First-principles data

Task: estimate the harmonic transition-state theory on RPBE//rev-vdW-DF2 result for breakdown of SiH(CH3)3 already adsorbed on ruthenium (0001) into SiH(CH3)2* and CH3* (remark: it probably has a faster way to split; the reactant is unbound in this method, so this means little).
Answer: log10(kf/s⁻¹) at 200 °C -5.2, log10(kf/s⁻¹) at 300 °C -2.6 and log10(kf/s⁻¹) at 400 °C -0.7